At the r2SCAN+U level, AgMnVO4 (Pnma) shows a u_rms(V) along a at 298 K of 0.075 angstrom, an rms displacement of V along the b axis at 298 K of 0.084 angstrom, an rms thermal displacement of V atoms parallel to c at 298 K of 0.075 angstrom, a u_rms(O) along a at 298 K of 0.108 angstrom, an rms displacement of O along the b axis at 298 K of 0.106 angstrom and an rms thermal displacement of O atoms parallel to c at 298 K of 0.101 angstrom.
According to r2SCAN+rVV10, Cs₃BP₂ (C2/c) has a u_rms(Cs) along a at 298 K of 0.189 angstrom, an rms displacement of Cs along the b axis at 298 K of 0.167 angstrom, an rms thermal displacement of Cs atoms parallel to c at 298 K of 0.181 angstrom, a u_rms(B) along a at 298 K of 0.141 angstrom, an rms displacement of B along the b axis at 298 K of 0.143 angstrom and an rms thermal displacement of B atoms parallel to c at 298 K of 0.139 angstrom.
At the r2SCAN+U level, perovskite HoVO₃ shows a u_rms(O) along a at 298 K of 0.070 angstrom, an rms displacement of O along the b axis at 298 K of 0.075 angstrom and an rms thermal displacement of O atoms parallel to c at 298 K of 0.074 angstrom.
According to r2SCAN+U, In₂MoSbO₈ (Cmmm) has a u_rms(In) along a at 298 K of 0.066 angstrom, an rms displacement of In along the b axis at 298 K of 0.065 angstrom, an rms thermal displacement of In atoms parallel to c at 298 K of 0.053 angstrom, a u_rms(Mo) along a at 298 K of 0.053 angstrom, an rms displacement of Mo along the b axis at 298 K of 0.063 angstrom and an rms thermal displacement of Mo atoms parallel to c at 298 K of 0.054 angstrom.